zirconium silicide (ZrSi) in Cmcm, #63, stoichiometric composition by RPBE + transition-state theory with r²SCAN vibrations (remark: the same calculation in r2SCAN missed its lab check on diffusion in compounds; a lower path may exist) => E_a(Zr, ∥ c, 300 °C) for net transport, non-tracer 5.27 eV, log10 of the mass-transport (non-tracer) diffusion coefficient of Zr along the c axis in cm²/s at 100 °C -71.4, log10 of the mass-transport (non-tracer) diffusion coefficient of Zr along the c axis in cm²/s at 300 °C -46.5, log10 of the mass-transport (non-tracer) diffusion coefficient of Zr along the c axis in cm²/s at 400 °C -39.6
reaction Mo(CH2CHCH2)Cp(CO)2* → Mo(CH2CHCH)Cp(CO)2* + H* on Mo(110) precovered with 1.7 CH2CHCH2 per nm², surface cell area 1.75 nm² by optB88-vdW//rev-vdW-DF2 (remark: the same calculation in rev-vdW-DF2 missed its lab check on clean surfaces' barriers; an adsorbed state may be short-lived) => activation barrier relative to the adsorbed reactant 0.49 eV